{"formula": "W on Zr's site in a stack of orthorhombic Hf0.5Zr0.5O2 between W(001) electrodes with 6.0 more O per nm²", "case": "2.6 Å from the electrode's outer plane at interface 1, at a site bonded to 7 O, 7.5×10¹³ per cm²", "xc": "DFT-PBEsol", "remark": "one site in one model", "Bader electrons gained by the electrode from the defect": 0.23, "Bader effective charge of the W atom (negative = electrons gained) [e]": 2.33}
{"formula": "the gas-phase dissociative ionization e⁻ + SiHEt3 → SiHEt2⁺ + C2H5 + 2 e⁻", "xc": "B2GP-PLYP-D3(BJ)//ωB97X-D3(BJ)", "remark": "not checked against measurements", "thermochemical reaction threshold ΔE(0 K) [eV]": 10.13}
{"formula": "formation of the H₂O⁺ fragment ion via e⁻ + In(OH₂) → In + H₂O⁺ + 2e⁻ in the gas phase", "xc": "PBE0-D3(BJ)//ωB97X-D3(BJ)", "remark": "not checked against measurements", "thermochemical reaction threshold ΔE(0 K) [eV]": 12.54}
{"formula": "CaPtAl", "sg": "Pnma, #62", "case": "r2SCAN structure, axes b < a < c", "xc": "LAK", "average carrier speed at the Fermi level [×10⁵ m/s]": 5.81}
{"formula": "reaction Rh(chd)* + O* → Rh(cyclo[CH2CHCHCHCHCH])* + OH* on Rh(211)", "case": "chd: 1,3-cyclohexadiene", "xc": "optB88-vdW//rev-vdW-DF2", "remark": "the same calculation in rev-vdW-DF2 missed its lab check", "activation energy relative to the separately adsorbed reactants [eV]": 1.26}
{"formula": "low-density amorphous InGaZnO₄ (4.75 g/cm³)", "case": "O atom (of a hydroxyl; neighbours Ga at 1.94 Å (which has 4 O), Zn at 2.07 Å (4 O), Zn at 2.44 Å (5 O); H at 0.990 Å; 0.99 Å from the defect) at interstitial H (charge -1; as a hydroxyl; nearest metals Ga at 2.4 Å, Ga at 2.5 Å, Zn at 2.5 Å, Zn at 3.2 Å and In at 3.4 Å)", "xc": "LAK on r²SCAN geometries", "remark": "such values missed their lab check; a learned potential made the glass; metals trap two of the electrons, and in HSE06 such forms are almost never as stable as charge +1; includes a lasting rearrangement of the glass", "oxygen-17 quadrupolar coupling C_Q [MHz]": -4.67, "asymmetry parameter of the nuclear quadrupole interaction": 0.77}
{"formula": "TaAs", "sg": "I4₁md, #109", "case": "suspended (100)-oriented film, 0.69 nm in thickness,, 4 atomic layers", "xc": "RPBE on rescaled r²SCAN geometries", "remark": "this method missed its lab check on elements' work functions", "Φ [eV]": 4.62}
{"formula": "excess K atom in non-crystalline La₂Si₂O₇", "case": "charge +1, mean over cells", "xc": "PBEsol on r²SCAN geometries", "remark": "not checked against measurements; a learned potential made the glass", "migration energy barrier to a distance of 10 Å, referenced to the lowest site [eV]": 1.66}
{"formula": "amorphous Al₂O₃ with a surface OH density of 7.2 nm⁻²", "case": "I atom (in I3Si; bonded to Si; one of 3 alike) of reacted SiI4 (split into I3Si (on O) and I (with no bond to the surface)), coverage 0.90 per nm²", "xc": "r²SCAN ΔSCF on r²SCAN+rVV10 geometries", "remark": "not checked against measurements; one small patch, and a learned potential made the glass; the surface is metastable, as it has a lower form; other products may be lower", "I 3d5/2 XPS chemical shift referenced to the I atom bonded to Si in the free SiI₄ molecule [eV]": -1.17, "initial-state I 3d5/2 chemical shift referenced to Si-bonded I in the free SiI₄ molecule [eV]": -0.46, "core-hole screening part of the I 3d5/2 CLS relative to I bonded to Si in an isolated SiI₄ molecule [eV]": -0.71}
{"formula": "LaF₃(0001) surface", "case": "reaction La* + 3 F* + 3 HBr(g) → La vacancy + LaBr3(g) + 3 HF(g) at a top La atom (originally bonded to 9 F), 1.33 nm² cell", "xc": "ωB97M-V//r²SCAN+rVV10", "remark": "r2SCAN+rVV10 missed its lab check on which materials etch", "overall reaction energy per atom removed [eV]": 6.48}
{"formula": "TaAl₃", "sg": "I4/mmm, #139", "case": "D022 structure, in tension along [110], other stresses relaxed", "xc": "DFT-r2SCAN", "length of the most stretched Ta–Al bond at 0% tensile strain [Å]": 2.710, "length of the most stretched Ta–Al bond at 1% tensile strain [Å]": 2.737, "length of the most stretched Ta–Al bond at 2.5% tensile strain [Å]": 2.778, "length of the most stretched Ta–Al bond at 5% tensile strain [Å]": 2.846, "length of the most stretched Ta–Al bond at 7.5% tensile strain [Å]": 2.914, "length of the most stretched Ta–Al bond at 10% tensile strain [Å]": 2.981}
{"formula": "monoclinic HfO₂", "case": "interstitial C atom, net spin 0 μB at charge +2 and 1 μB at charge +1", "xc": "DD-r²SCAN", "remark": "such barriers missed their lab check, and real ones can be far lower", "non-radiative electron-capture barrier by Marcus theory, starting from charge state +2 [eV]": 0.18}